Q: What does PBE give for ZrTa₂WC₄ [Cmmm, No. 65]?
A: The maximum distance from C to its first-shell neighbors is 2.296 Å.